DFT results

When Te replacing Se (next to 3 Cd and 1 Ga) in AgCd2GaS2Se2 (Cm, no. 8) (on 1 of 8 sublattice sites) is calculated with r2SCAN+D3(BJ)-ATM (remark: doubtful: it includes the strain energy of another functional's geometry), the substitution energy is 0.7 eV.
We ran DFT-PBEsol on Ga replacing Al in YRu3AlSn (P-6m2, no. 187) (on 1 of 6 sublattice sites) and found that its substitution energy is 0.2 eV.
We ran r2SCAN+D3(BJ) on P replacing O (next to 2 Cu) in dicalcium cuprate (Immm, no. 71) (on 1 of 15 sublattice sites) and found that its substitution energy is 6.2 eV.
We ran DFT-PBEsol on Cr substituting for W in Rh2WO6 (P42/mnm) (1 in 4) and found that its substitution energy is 1.5 eV.
When Ni replacing Ir in NaPbIrH6 (F-43m, no. 216) (on 1 of 4 sublattice sites) is calculated with DFT-r2SCAN, the substitution energy is 2.7 eV.
When La replacing K in K2HfTaO6 (Fm-3m, no. 225) (on 1 of 8 sublattice sites) is calculated with DFT-r2SCAN, the substitution energy is -8.7 eV.
We ran N12 on S replacing Cl in CsMgTlCl6 (P312, no. 149) (on 1 of 18 sublattice sites) (remark: doubtful: it includes the strain energy of another functional's geometry) and found that its substitution energy is 2.7 eV.
We ran DFT-PBEsol on As replacing Bi in Ca2ScBiO6 (P21/c, no. 14) (on 1 of 4 sublattice sites) and found that its substitution energy is -1.5 eV.
We ran DFT-HSE06 on Se replacing B in CrB-type nickel monoboride (on 1 of 12 sublattice sites) and found that its substitution energy is 4.3 eV.
When Pd replacing Au (next to 11 Au, 1 Pt and 1 Sr) in SrPtAu11 (P-1, no. 2) (on 1 of 22 sublattice sites) is calculated with PET-OMat-S (machine-learned potential), the substitution energy is -0.1 eV.
We ran DFT-PBEsol on As replacing Te (4-fold site) in CsAlTe2 (C2, no. 5) (on 1 of 16 sublattice sites) and found that its substitution energy is 1.6 eV.
When Ni replacing Pd (site 2 of 3) in Zr3Pd4 (R-3, no. 148) (on 1 of 16 sublattice sites) is calculated with AM05 (remark: doubtful: it includes the strain energy of another functional's geometry), the substitution energy is 0.9 eV.